Simulation summary

Q: What does MACE-MPA-0 (machine-learned potential) give for Al2Ag3Sr (P6/mmm) (+3% [0001] uniaxial strain)?
A: The E_strain is 4.094 meV per atom and the applied uniaxial stress (σ > 0 for tension) is 2.064 GPa.

Q: What does DFT (PBEsol) give for In2Al6AsPSb6 (Cm) (-3% biaxial strain in the (001) plane)?
A: The E_strain is 19.05 meV per atom and the average in-plane stress (tensile positive) is -3.642 GPa.

Q: What does PET-OMAD-S (machine-learned potential) give for CsCl-type CsBr (Pm-3m) (-2.4% biaxial strain in the (110) plane)?
A: The E_strain is 4.653 meV per atom and the average in-plane stress (tensile positive) is -0.873 GPa.

Q: What does DFT (PBEsol) give for Zn5Ag (Cmmm) (+2.4% (001) biaxial strain, out-of-plane dimension fixed) (remark: doubtful)?
A: The E_strain is 8.613 meV per atom.

Q: What does MACE-MPA-0 (machine-learned potential) give for Y2BiO2 (I4/mmm) (+3.6% uniaxial strain along [100], other dimensions held)?
A: The E_strain is 8.713 meV per atom and the applied uniaxial stress (σ > 0 for tension) is 3.685 GPa.

Q: What does PET-OMat-S (machine-learned potential) give for iron(III) antimonate (I41md) (under biaxial strain of +2.4% in the (001) plane)?
A: The E_strain is 10.82 meV per atom and the average in-plane stress (tensile positive) is 6.039 GPa.

Q: What does WC give for SrHOF (P63mc) (+4.5% shear deformation between [1-100] and [11-20])?
A: The E_strain is 0.972 meV per atom and the shear stress τ is 0.495 GPa.

Task: estimate the PET-OMat-S (machine-learned potential) result for Rh2ScYbTe2 (P-4m2) (under biaxial strain of -1% in the (001) plane).
Answer: E_strain 2.526 meV per atom and average in-plane stress (tensile positive) -1.893 GPa